Simulation summary

Sr3Zn3As4 in I-43d / DFT-r2SCAN / high-frequency dielectric constant ε∞: 14.90
SrHgO2 in No. 194 / DFT-HSE06 / high-frequency dielectric constant ε∞: 3.30 / wavenumber of the lowest optical phonon at the Γ point: 26 cm-1 / maximum zone-center phonon frequency with LO-TO splitting: 732 cm-1
Na2S in R3m / DFT-r2SCAN / high-frequency dielectric constant ε∞: 3.38
BiGaO3 in No. 63 / DFT-HSE06 / high-frequency dielectric constant ε∞: 5.53 / wavenumber of the lowest optical phonon at the Γ point: -183 cm-1 / maximum zone-center phonon frequency with LO-TO splitting: 713 cm-1
ScSbO3 in No. 148 / DFT-r2SCAN / high-frequency dielectric constant ε∞: 3.98
Sn(SCN)2 in No. 2 / DFT-r2SCAN / high-frequency dielectric constant ε∞: 4.59
NaBi3O4Br2 in No. 38 / DFT-r2SCAN / high-frequency dielectric constant ε∞: 5.06 / wavenumber of the lowest optical phonon at the Γ point: 58 cm-1 / maximum zone-center phonon frequency with LO-TO splitting: 571 cm-1 / mean infrared-active phonon frequency: 76 cm-1
BaCO3 in No. 59 / DFT-r2SCAN / high-frequency dielectric constant ε∞: 3.06 / wavenumber of the lowest optical phonon at the Γ point: 82 cm-1 / maximum zone-center phonon frequency with LO-TO splitting: 1537 cm-1 / lowest polar transverse optical phonon frequency ωTO: 98 cm-1 / zero-frequency birefringence: 0.72
BaMgF4 in No. 36 / DFT-r2SCAN / high-frequency dielectric constant ε∞: 2.23 / wavenumber of the lowest optical phonon at the Γ point: 56 cm-1 / maximum zone-center phonon frequency with LO-TO splitting: 569 cm-1
ferroelectric orthorhombic ZrO2 / DFT-r2SCAN / high-frequency dielectric constant ε∞: 5.04 / wavenumber of the lowest optical phonon at the Γ point: 121 cm-1 / maximum zone-center phonon frequency with LO-TO splitting: 792 cm-1 [experiment: ZrO2 (phase not stated): electronic permittivity = 4.8 (from refractive index squared)]
MgCN2 in No. 166 / DFT-HSE06 / high-frequency dielectric constant ε∞: 3.19 / wavenumber of the lowest optical phonon at the Γ point: 255 cm-1 / maximum zone-center phonon frequency with LO-TO splitting: 2320 cm-1
BiPaO4 in No. 59 / DFT-r2SCAN / high-frequency dielectric constant ε∞: 6.25 / wavenumber of the lowest optical phonon at the Γ point: 52 cm-1 / maximum zone-center phonon frequency with LO-TO splitting: 627 cm-1
BaReH9 in P63/mmc / DFT-r2SCAN / high-frequency dielectric constant ε∞: 3.56 / wavenumber of the lowest optical phonon at the Γ point: 60 cm-1 / maximum zone-center phonon frequency with LO-TO splitting: 2130 cm-1
Tl3InCl4 in No. 59 / DFT-r2SCAN / high-frequency dielectric constant ε∞: 5.06
K3ScCl6 in P21/c / DFT-r2SCAN / high-frequency dielectric constant ε∞: 2.70
Mo2Se3S in P-6m2 / DFT-r2SCAN / high-frequency dielectric constant ε∞: 10.95
orthorhombic perovskite PrInO3 / DFT-r2SCAN / high-frequency dielectric constant ε∞: 4.43 / wavenumber of the lowest optical phonon at the Γ point: 71 cm-1 / maximum zone-center phonon frequency with LO-TO splitting: 617 cm-1 / mean infrared-active phonon frequency: 177 cm-1
GeSi2O6 in P31 / DFT-r2SCAN / high-frequency dielectric constant ε∞: 2.55 / wavenumber of the lowest optical phonon at the Γ point: 88 cm-1 / maximum zone-center phonon frequency with LO-TO splitting: 1188 cm-1
PbZr2GeO8 in No. 121 / DFT-r2SCAN / high-frequency dielectric constant ε∞: 5.49 / lowest optical phonon frequency: 133 cm-1 / maximum zone-center phonon frequency with LO-TO splitting: 759 cm-1 / greatest of the three principal refractive indices: 2.36 / max. principal BEC of Zr: 5.81 e
La2AsO4(N3) in P-1 / DFT-r2SCAN / high-frequency dielectric constant ε∞: 3.54
KSnAs in R3m / HSE06+D3 / high-frequency dielectric constant ε∞: 8.48 / wavenumber of the lowest optical phonon at the Γ point: 94 cm-1 / maximum zone-center phonon frequency with LO-TO splitting: 232 cm-1
CaTa2N4 in Pnma / DFT-r2SCAN / high-frequency dielectric constant ε∞: 9.52 / wavenumber of the lowest optical phonon at the Γ point: -50 cm-1 / maximum zone-center phonon frequency with LO-TO splitting: 799 cm-1
NaNO3 in No. 190 / DFT-r2SCAN / high-frequency dielectric constant ε∞: 2.05 / wavenumber of the lowest optical phonon at the Γ point: -65 cm-1 / maximum zone-center phonon frequency with LO-TO splitting: 1492 cm-1
Na3Sb(AsF6)2F6 in No. 149 / DFT-r2SCAN / high-frequency dielectric constant ε∞: 1.87 / wavenumber of the lowest optical phonon at the Γ point: 41 cm-1 / maximum zone-center phonon frequency with LO-TO splitting: 744 cm-1